DFT results

Crystal, Symmetry, Method, Result
RbK2Ag3P2, R-3m, r2SCAN+rVV10, average QTAIM charge of Rb 0.77 e; average QTAIM charge of K 0.76 e; average QTAIM charge of Ag -0.10 e; average QTAIM charge of P -1.00 e
Ag2PF6, C2/c, DFT-r2SCAN, average QTAIM charge of Ag 0.43 e; average QTAIM charge of P 4.00 e; average QTAIM charge of F -0.81 e